First-principles data

Compound	Symmetry	System	Theory	Remark	Result
BaPbRuGe₂	I4mm	-	PBEsol	-	lowest Γ-point phonon frequency excluding acoustic modes (imaginary reported as negative) 63.66 cm^-1
ordered Hg₀.₆Zn₀.₄Se	R3m	-	r2SCAN	-	V/N 26.8 A^3/atom
carbon dioxide	P4₂/mnm	under an applied pressure of 4 GPa	MVS	doubtful	reciprocal of the direction-averaged inverse hole effective mass 2.328 m₀
NbSnPtTe₆	R3	(0001) plane strained biaxially by -2%	rVV10	-	density of states within about 0.2 eV of the Fermi energy 0.573 states/eV per atom; E_strain 5.511 meV atom⁻¹; average in-plane stress (σ_xx + σ_yy)/2 (tensile > 0) -1.382 GPa
ordered IrGe₀.₄Si₀.₆	P2/m	under an applied pressure of 4.5 GPa	r2SCAN	-	V/N 13.7 A^3/atom
C₁₀H₁₈Br₂N₄S₂Sn	P1̄	+1.2% uniaxial strain parallel to [010]	r2SCAN+D3(BJ)	doubtful: the cells may differ in a second way, such as a distortion that only some of them made, so their differences needn't come from the stated change	m_e* 2.49 m₀
ScTi₂FeO₆	R3	-	r2SCAN	-	unit-cell edge length a 5.166 Å; lattice constant c 13.87 Å; ρ 4.547 g cm⁻³; avg. NN distance r_NN 1.969 Å
NaCaIrH₆	P4/nmm	-	MACE-MPA-0 (machine-learned potential)	-	polycrystalline shear wave velocity 2.541 km s⁻¹; Debye temperature derived from elastic moduli 380.1 K
RuRh₂Al₃	P3̄m1	-	RPA@r2SCAN	-	formation energy -1.00 eV/atom
Hg7Cu	I4/mmm	-	HSE06	-	V/N 22.8 A^3/atom
Rb₃Na₃Cd₆AsP₅	P31m	-	r2SCAN	-	formation energy -0.44 eV/atom
WIrO4	Cmmm	-	LAK	-	density of states within about 0.2 eV of the Fermi energy 0.226 states/eV per atom